Y8Si3Te4Se in No. 166 | HSE06 hybrid DFT | density of states within about 0.4 eV of the Fermi energy: 0.244 states/eV per atom
Ti4CoCu3 in I4mm, neutral Ti vacancy (site 2 of 3), 32-atom cell | HSE06 hybrid DFT | density of states within about 0.4 eV of the Fermi energy: 0.533 states/eV per atom
Ca3PdIn3Ge2 in No. 157 | HSE06 hybrid DFT (remark: doubtful: the k-mesh, or the interpolation on it, may be too coarse) | density of states within about 0.4 eV of the Fermi energy: 0.257 states/eV per atom
Fe11Si5 in No. 221, Ag_Si (site 1 of 3), 1 of 10 replaced | DFT (PBEsol) | density of states within about 0.4 eV of the Fermi energy: 0.877 states/eV per atom | spin polarization P close to the Fermi level: 18.39 % | highest spin moment of any atom: 2.521 μ_B
La2Pt3InSi4 in No. 115, neutral V_La, 30-site supercell | SOGGA | density of states within about 0.4 eV of the Fermi energy: 0.357 states/eV per atom
W4Cr9 in No. 166 | DFT (PBEsol) | density of states within about 0.4 eV of the Fermi energy: 1.115 states/eV per atom
NbMn4P2 in No. 136, (0 0 1) surface plane, 5.4-Å-thick slab | HISS | density of states within about 0.4 eV of the Fermi energy: 0.377 states/eV per atom
Hf6PdCu in No. 12 | r2SCAN meta-GGA | density of states within about 0.4 eV of the Fermi energy: 0.857 states/eV per atom
AuSbTe2 in No. 65, neutral Sb_Te, 32-site supercell | r2SCAN meta-GGA | density of states within about 0.4 eV of the Fermi energy: 0.452 states/eV per atom
Ba3LaTa2O9 in No. 164, Ti_Ta, 1 of 6 replaced | r²SCAN+rVV10 | density of states within about 0.4 eV of the Fermi energy: 0.210 states/eV per atom
WMnFe4 in F-43m, Mo substituting for W, 1 in 4 | N12 | density of states within about 0.4 eV of the Fermi energy: 1.288 states/eV per atom | spin polarization P close to the Fermi level: -12.53 % | net spin magnetisation per cell: 33.17 μ_B | highest spin moment of any atom: 2.842 μ_B
Y3Zn2Ga in P4/mmm, neutral Zn vacancy, 24-atom cell | DFT-LDA | density of states within about 0.4 eV of the Fermi energy: 0.875 states/eV per atom